First-principles data

With vdW-DF-cx, we obtain for potassium triborate (KB3O5) (space group P21/c) an E_form of -2.48 eV atom⁻¹. When K2B6O10 (phase not stated) is measured, the formation enthalpy is -1107.4 kcal/mol (polycrystal, 298 K, solution calorimetry).

With vdW-DF3-opt2, we obtain for Rb2CuVS4 (space group Fddd) an E_form of -1.10 eV atom⁻¹.